DFT results

| compound | symmetry | method | magnetic moment per atom [μB/atom] |
|---|---|---|---|
| Al2GeSiTe2 | P-3m1 | r2SCAN+D4 | 0.00 |
| Ca5Al6V4O24 | C2 | HSE06 | 0.00 |
| Pb2HfS4 | Pbam | r2SCAN+rVV10 | 0.00 |
| CdSb2O6 | P2 | r2SCAN+rVV10 | 0.00 |